Computed values

compound, symmetry, case, method, remark, result
cubic indium phosphide, F4̄3m, "lanthanum-for-indium substitution (LaIn), uncharged defects, concentration 1×10^20 cm^-3", HSE06 (partly with r²SCAN force constants) + T-matrix and Boltzmann transport, "the same calculation in r2SCAN missed its lab check; from a small supercell, whose images affect the defect strongly", phonon thermal conductivity degradation (T = 300 K) 67 %; defect contribution to the thermal resistivity at 300 K 29 m K/kW
melt-quenched amorphous InGaZnO₄ (quench rate 3 K/ps), -, "O atom (neighbours In at 2.05 Å (which has 5 O), In at 2.06 Å (4 O), In at 2.17 Å (5 O); 3.0 Å from the defect) at an O vacancy (charge +2; the missing O was bonded to 2 In, 1 Ga and 1 Zn; nearest metals In at 2.4 Å, In at 2.5 Å, Zn at 2.5 Å, Ga at 2.9 Å and Ga at 3.4 Å)", r2SCAN, "not checked against measurements; a learned potential made the glass; without the cell's charged background, about 0.2 eV higher per unit of positive charge; with the core hole its sign may differ", initial-state oxygen 1s core-electron binding energy minus its mean value in the film without defects 0.27 eV; initial-state O 1s core-level shift (CLS) from the same atom's binding energy in the pristine structure 0.68 eV
"silicon (100) surface, 2×1 dimer reconstruction, with one hydrogen atom on each dimer atom", -, "reaction Si-H* + RuO4 → Si-(RuO4·H)*, lateral cell area: 1.18 nm²", r²SCAN+rVV10, this method missed its lab check on barriers; a lower path may exist, transition-state energy relative to the separated reactants -0.24 eV
vitreous SiO₂, -, "reaction Si-O + H2S → Si-SH + H-O of one molecule with one Si-O bond, single representative site in the absence of the molecule, bond length 1.62 Å, bond angle 142° at O, nearest neighbors 4 O for the attacked Si and 2 Si for the leaving O", r²SCAN+rVV10, a learned potential made the glass, q_Bader(attacked Si) 3.25 e; net atomic charge of the leaving O from Bader analysis -1.64 e
the reaction CCHO* + O* → CCO* + OH* on Mo(321), -, -, optB88-vdW//rev-vdW-DF2, the same calculation in rev-vdW-DF2 missed its lab check, transition-state energy relative to the separately adsorbed reactants 1.65 eV
bare Ru(0001), -, "reaction HfI4 → HfI3* + I* at a full inhibitor layer of acetylacetone (enol) (bound by Hacac → C5H7O2* + ½ H2; 2.5 per nm²), less one molecule per cell,, 1.57 nm² cell, gas at 10 Pa", transition-state theory on rev-vdW-DF2//r²SCAN+rVV10, "not checked against measurements; from a constrained structure, not a true saddle; the inhibitors move aside, over an unknown barrier; with estimated vibrations", "log₁₀ of the net reaction rate per surface site (s⁻¹) at 150 °C, side reactions ignored 4.0; log₁₀ of the net reaction rate per surface site (s⁻¹) at 250 °C, side reactions ignored 3.9; log₁₀ of the net reaction rate per surface site (s⁻¹) at 350 °C, side reactions ignored 3.9"
cubic ruthenium aluminide, Pm3̄m, tin-for-ruthenium substitution (SnRu), PBEsol + defect scattering theory, not checked against measurements, dilute-limit defect resistivity per at.% 7.21 μΩ cm per at.%
"Ti(NMe2)4 adsorbed on 4H-SiC(0001), with one OH on each top Si atom", -, "coverage 1.02 × 10¹⁴ cm⁻², molecular state", RPBE-D3//r²SCAN+rVV10, not checked against measurements; an idealized termination, binding energy to the surface (negative if bound) -0.70 eV
planar-constrained hexagonal h-ZnO with 16.7% of the cations replaced by Mg, -, "epitaxial constraint: wurtzite-phase (0001), biaxial strain -2%, single quasirandom configuration, Zn₄₀Mg₈O₄₈", r²SCAN+rVV10, not checked against measurements, total energy difference with respect to the wurtzite-phase film 343.1 meV per formula unit
clean C54-TiSi₂(001), -, "reaction [C6H6N]* + MoO2Cl2 → Cl* + [C6H6N]MoO2Cl* at a full inhibitor layer of aniline (bound by aniline → C6H6N* + H*; 4.5 per nm²), supercell area 1.57 nm², p_gas = 10 Pa", transition-state theory on rev-vdW-DF2//r²SCAN+rVV10, "not checked against measurements; from a constrained structure, not a true saddle; the slab has a lower form; the top may be a constrained point on the way into the layer; with estimated vibrations", "log₁₀ of the net reaction rate per surface site (s⁻¹) at 250 °C, side reactions ignored -10.0; log₁₀ of the net reaction rate per surface site (s⁻¹) at 400 °C, side reactions ignored -7.9; log₁₀ of the net reaction rate per surface site (s⁻¹) at 550 °C, side reactions ignored -6.6"
uncovered (111) face of rhodium, -, "surface Rh atom (bonded to 9 Rh, and to C and Co of the adsorbate; 0.1 Å above the adsorbate-free surface's top heavy atom) beside the adsorbed product of the step CoCp(CO)2 → Co(C5H5)(CO)* + CO*, 1.01 nm⁻² coverage", PBEsol ΔSCF on r²SCAN+rVV10 geometries, "its lab check passed, but had no case like this; the product may have lower forms", Rh 3d5/2 core-electron binding energy (CEBE) from E_F on a scale anchored to one measured line 307.02 eV; Rh 3d5/2 binding energy shift relative to the substrate peak -0.20 eV
step in which adsorbed CH₂CH and adsorbed O react to give adsorbed C₂H₂ and adsorbed OH on Cu(111), -, -, harmonic transition-state theory on r²SCAN+rVV10//rev-vdW-DF2, the same calculation in rev-vdW-DF2 missed its lab check on barriers, "log10 of the forward rate coefficient in s⁻¹ per surface site at 200 °C, for unit coverages of the reactants 4.3; log10 of the forward rate coefficient in s⁻¹ per surface site at 300 °C, for unit coverages of the reactants 5.8; log10 of the forward rate coefficient in s⁻¹ per surface site at 400 °C, for unit coverages of the reactants 6.9; log10(k_rev/s⁻¹) at 300 °C, per site at unit coverages 0.0"
near-interfacial V_Si center in a HfO₂-on-Si(001) stack, -, "0.3 Å into the Si from interface 1, the upper (001) face of Si against HfO2, at a site bonded to 2 O + 2 Si", HISS, one site in one model; one charge is only metastable; includes a wider rearrangement of the stack; not converged with the cell's size; the same calculation in HSE06 missed its lab check, thermodynamic transition level ε(0/-1) relative to the Si valence band maximum 1.67 eV; thermodynamic transition level ε(0/-2) relative to the Si valence band maximum 1.43 eV; thermodynamic transition level ε(-2/-3) relative to the Si valence band maximum 1.76 eV
cubic diamond (carbon), -, "nitrogen on a lattice site complexed with silicon on a lattice site (NC–SiC), charge +1, atom: Si with 1 N at 1.72 Å and 3 C at 1.72 Å, part of the defect", HSE06 ΔSCF on r²SCAN geometries, such values missed their lab check; the frozen core may make Si's shifts 10 to 20% too large, Si 2p core-level binding energy shift relative to substitutional Si on the C site in charge state 0 1.96 eV
bare m-HfO₂(1̄11) with adsorbed MoF₆, -, "coverage 0.76 × 10¹⁴ cm⁻², molecular state", r²SCAN+rVV10, "at best metastable, as a reacted form is lower in r2SCAN+rVV10", "shortest adsorbate–surface F–Hf distance 2.11 Å; shortest adsorbate–surface Mo–O distance 1.84 Å; largest Mo-F bond length change, adsorbed minus free molecule 0.280 Å"
clean (110) facet of W, -, "Mo(CO)6 adsorbed on a full inhibitor layer of pyrrole (bound by pyrrole → C4H4N* + ½ H2; 4.7 per nm²), less one molecule per cell,, supercell area 1.48 nm², p_gas = 10 Pa", transition-state theory on r²SCAN+rVV10, not checked against measurements; with estimated vibrations, "log10(θ) at adsorption-desorption equilibrium for the intact molecule, 250 °C, reactions ignored -6.1"